First-principles data

Within hybrid DFT (HSE06), In2TmTlCl6 (space group R-3, no. 148) (remark: 4f levels left out) is found to have a calculated band-gap energy of 3.6 eV. Within DFT (r2SCAN), In6Co4Mg (space group I-42m, no. 121) is found to have a formation enthalpy of 0.0 eV atom⁻¹. In12ScLa3 (space group P4/mmm, no. 123) was studied in DFT (r2SCAN), where its minimum In–In interatomic distance equals 3.18 Å, its nearest-neighbour bond length d(Sc–In) equals 3.18 Å and its nearest-neighbour bond length d(La–In) equals 3.34 Å. SnInPd2 (space group Imma, no. 74) was studied in DFT (r2SCAN), where its total DOS at the Fermi energy calculated with SOC equals 0.28 per eV per atom. NiMgAgCl6 (space group C2/c, no. 15) was studied in r2SCAN+U, where its total magnetic moment per atom equals 0.1 μB/atom. Within DFT (r2SCAN), Y2MgSn (space group P4/mmm) is found to have a real part of the dielectric constant at a wavelength of 633 nm of 2.6 and an imaginary part of the dielectric function at 633 nm of 16. Within DFT (r2SCAN), Pd5Sc (space group P-62m, no. 189) is found to have a Sc 3d projected DOS at the Fermi level (states/eV per Sc atom) of 0.17 and a Pd 4d projected DOS at the Fermi level (states/eV per Pd atom) of 0.31. Mg2SrSi2 (space group I4/mmm, no. 139) was studied in DFT (r2SCAN), where its ħω_p (intraband, unscreened) equals 2.62 eV, its smallest principal Drude plasma energy ħω_p equals 2.54 eV, its lowest plasmon energy equals 13.08 eV, its solar absorptance at zero transmittance equals 56 %, its T_lum (film thickness 10 nm) equals 23 % and its hyperbolic bandwidth equals 0.00 eV. Pa2FePbO8 (space group I-4, no. 82) was studied in DFT (r2SCAN), where its mean atomic volume equals 13 Å³/atom. Pu2CuTlS4 (space group Cmcm, no. 63) was studied in r2SCAN shifted to the HSE06 gap, where its calculated offset of the absorption onset above the band gap equals 0.01 eV, its energy at which direct absorption first reaches 10 per micrometre equals 1.70 eV, its absorption coefficient at 589 nm from direct transitions equals 6.2 per μm and its ideal PCE at 0.5 μm absorber thickness (direct transitions only) equals 30.7 %. Within r2SCAN+rVV10 shifted to the HSE06 gap, In2ZnTeS3 (space group P2/m, no. 10) is found to have a refractive index along the b axis at 589 nm of 2.82, a refractive index at 589 nm in a direction 39° from the a axis of 2.83 and a refractive index (589 nm, 22° from c) of 2.87. Within r2SCAN+rVV10, CH6CaN2O10Re2 (space group P-1, no. 2) is found to have a n(Re 5d) per atom summed over filled states of 3.9, a normalized first moment of the occupied Re 5d projected density of states about the VBM of -4.80 eV, a n(C 2p) per atom summed over filled states of 1.6, a normalized first moment of the occupied C 2p projected density of states about the VBM of -5.69 eV, a n(O 2p) per atom summed over filled states of 4.8 and a normalized first moment of the occupied O 2p projected density of states about the VBM of -2.67 eV. GaPtU (space group P-62m, no. 189) was studied in DFT (r2SCAN), where its mean atomic volume equals 20 Å³/atom. Within r2SCAN+rVV10, YBaTe2F (space group P4/mmm, no. 123) is found to have a bulk modulus K of 51 GPa. Within r2SCAN+rVV10 shifted to the HSE06 gap, Tl2SeBr2Cl4 (space group I4/mmm, no. 139) is found to have an energy at which direct absorption first reaches 1 per micrometre of 2.93 eV, a calculated offset of the absorption onset above the band gap of 0.35 eV, an energy at which direct absorption first reaches 10 per micrometre of 3.04 eV, an absorption coefficient at 589 nm from direct transitions of 0.00 per μm and an ideal PCE at 0.5 μm absorber thickness (direct transitions only) of 4.6 %. Within DFT (r2SCAN), Zn9Cu2Ca3 (space group Immm, no. 71) is found to have a formation enthalpy of -0.2 eV atom⁻¹. Within DFT (r2SCAN), Zn3AuSr (space group I4mm, no. 107) is found to have a n(Au 5d) per atom summed over filled states of 9.8, an Au 5d-band center vs. EF (occupied states) of -4.89 eV, a n(Zn 3d) per atom summed over filled states of 10 and a Zn 3d-band center vs. EF (occupied states) of -7.48 eV. Ta2Nb5W (space group I4/mmm) was studied in DFT (r2SCAN), where its spectral reflectance R(λ) at 450 nm equals 53 %, its spectral reflectance R(λ) at 550 nm equals 52 %, its spectral reflectance R(λ) at 633 nm equals 52 % and its spectral reflectance R(λ) at 650 nm equals 53 %. Within DFT (r2SCAN), Rh5VSc2B2 (space group P4/mbm, no. 127) is found to have a n(B 2p) per atom summed over filled states of 2.5 and a B 2p-band center vs. EF (occupied states) of -4.71 eV. Ni12VSc3 (space group P4/mmm, no. 123) was studied in DFT (r2SCAN), where its resistivity × MFP, worst axis equals 39.4 ×10⁻¹⁶ Ω m² and its transport spin polarization Pt equals 0.0 %. Li12Mn2O9 (space group P1) was studied in r2SCAN+U shifted to the HSE06 gap, where its refractive index at 589 nm in a direction 39° from the a axis equals 1.77, its refractive index at 589 nm in a direction 59° from the a axis equals 1.82 and its refractive index (589 nm, 37° from c) equals 1.82. Nb4Ag2O11 (space group R3c, no. 161) was studied in DFT (r2SCAN) (remark: elastically unstable), where its theoretical density equals 6.12 g/cm3. Sn2AgTeS3 (space group R-3m, no. 166) was studied in r2SCAN+rVV10, where its conduction-band effective mass equals 0.58 mₑ. Within r2SCAN+rVV10, AgY2LiTe4 (space group P2/m, no. 10) is found to have a conduction-band effective mass of 0.54 mₑ.